At the HSE06 level, a (110) slab of Pb$_5$SnS$_6$ (P2/m) (t$_{film}$ = 10.8 Å) shows an ionization potential (IP) of 4.96 eV.
According to r2SCAN, a (100)-oriented film of Fr$_2$SnI$_4$ (~12 Å thick, indexed on the ordered crystal's axes) has an ionization potential (IP) of 4.66 eV.
According to HISS, a 2D sheet of Mo$_3$S$_2$Se$_4$ (Cm) (number of layers: 2) (remark: doubtful) has an ionization potential (IP) of 5.34 eV.
According to MS0, a (110) slab of double perovskite Ba$_2$CaTeO$_6$ (t$_{film}$ = 11.8 Å) has an ionization potential (IP) of 5.45 eV.